Formula	Space group	Theory	Average E_f of a set of vacancies after RPA correction [eV]
Nb2TaSi2	P4/mbm	r²SCAN with the RPA's correction	1.51